First-principles data

* a free-standing (112) film of 8 cation layers cut from tetragonal (P42/nmc) Hf0.5Zr0.5O2, indexed on a 3.6 × 3.6 × 5.2 Å cell, Hf and Zr in alternate planes, with 2 H2O taken up on each face per 37 Å² cell: r2SCAN+rVV10 (remark: not checked against measurements; it may have no barrier to the lower form; sensitive to the arrangement of H; only metastable) average bond length d of OH with 3 cation neighbors on the higher-vacuum-level side 2.31 Å, average Bader charge of OH bridging 3 cations on the termination with the higher vacuum level -0.70 e